With PBEsol on HSE06 geometries, we obtain for a pair made of Sn replacing Ga and Be replacing Ga (Sn_Ga–Be_Ga) in beta-Ga₂O₃ (space group C2/m) (charge +1, spin 1/2, on the Ga site with 4 O at a mean 1.84 Å and the Ga site with 6 O at a mean 2.00 Å, about Cs symmetry, nucleus: Ga with 6 O at 1.92 to 2.10 Å, 2.1 Å from the atom with the most spin, mean of 2 alike) a ⁶⁹Ga nuclear quadrupole coupling eQV_zz/h of 16.3 MHz and a spin density integrated over the atom's Voronoi cell of -0.006 electrons.